DFT results

a single W adatom on Al(111) with Pb in a quarter of its top layer was studied in r2SCAN+rVV10 (remark: the adatom is metastable, as it's lower once it enters or rearranges the surface; the added element's arrangement is assumed), where its energy change on exchange with a surface atom equals -2.368 eV.